First-principles data

transition-state theory on RPBE with PBEsol's prefactor gives one Mn atom adsorbed on the Rh(111) slab with an applied equibiaxial tensile strain of 1.5% (remark: not checked against measurements; only a scale, as the barrier is under 3 kT) a rate per path of hopping in the easiest direction (250 °C) of 1.5e+11 s⁻¹ and a rate per path of hopping in the easiest direction (400 °C) of 2.8e+11 s⁻¹.
transition-state theory on RPBE with r²SCAN+rVV10's prefactor predicts that a single Co adatom on Cu(111) with a quarter monolayer of C (remark: not checked against measurements; the adatom is metastable, as it's lower once it enters or rearranges the surface; functionals disagree on its spin; the added element's arrangement is assumed) has a rate per path of hopping in the easiest direction (25 °C) of 3.6e-22 s⁻¹, a rate per path of hopping in the easiest direction (100 °C) of 2.8e-15 s⁻¹, a rate per path of hopping in the easiest direction (250 °C) of 2.1e-07 s⁻¹ and a rate per path of hopping in the easiest direction (400 °C) of 0.0048 s⁻¹.
transition-state theory on PBEsol with r²SCAN+rVV10's prefactor gives a single Ni adatom on W(110) under 3% of biaxial tension (remark: not checked against measurements) a rate per path of hopping in the easiest direction (25 °C) of 2900 s⁻¹, a rate per path of hopping in the easiest direction (100 °C) of 150000 s⁻¹, a rate per path of hopping in the easiest direction (250 °C) of 1.3e+07 s⁻¹ and a rate per path of hopping in the easiest direction (400 °C) of 1.5e+08 s⁻¹.
transition-state theory on PBEsol with r²SCAN+rVV10's prefactor predicts that a single Si atom adsorbed on Pt(100) (remark: the same calculation in r2SCAN+rVV10 missed its lab check on barriers) has a rate per path of hopping in the easiest direction (25 °C) of 3e-14 s⁻¹, a rate per path of hopping in the easiest direction (100 °C) of 6.2e-09 s⁻¹, a rate per path of hopping in the easiest direction (250 °C) of 0.0072 s⁻¹ and a rate per path of hopping in the easiest direction (400 °C) of 16 s⁻¹.